DFT results

amorphous InGaZnO4 with a low mass density of 5.24 g cm⁻³, In atom (bonded to 4 O at 2.01 to 2.17 Å), quenched structure 2, no defects by r²SCAN (remark: such values missed their lab check, which had only other elements; a learned potential made the glass) -> quadrupole coupling C_Q of ¹¹⁵In 272 MHz, field-gradient asymmetry η 0.82